Calculated properties

According to transition-state theory on RPBE with PBEsol's prefactor, a lone rhodium adatom at an A step on Rh(111) whose edge has magnesium in every second site (remark: the same calculation in r2SCAN+rVV10 missed its lab check on barriers; the adatom is metastable, as it's lower once it enters or rearranges the surface; the added element's arrangement is assumed) has a rate per path of hopping on the terrace (25 °C) of 3.3e+09 s⁻¹, a rate per path of hopping on the terrace (100 °C) of 1.2e+10 s⁻¹ and a rate per path of hopping on the terrace (250 °C) of 5.5e+10 s⁻¹. According to transition-state theory on PBEsol with r2SCAN+rVV10's prefactor, a single Cu adatom at an A step (with a square microfacet), with In in every second site of its edge, of Cu(111) (remark: the same calculation in r2SCAN+rVV10 missed its lab check on barriers; the adatom is metastable, as it's lower once it enters or rearranges the surface; the added element's arrangement is assumed; only a scale, as the barrier is under 3 kT) has a rate per path of hopping on the terrace (25 °C) of 2.1e+11 s⁻¹, a rate per path of hopping on the terrace (100 °C) of 3.3e+11 s⁻¹, a rate per path of hopping on the terrace (250 °C) of 5.5e+11 s⁻¹ and a rate per path of hopping on the terrace (400 °C) of 7.3e+11 s⁻¹.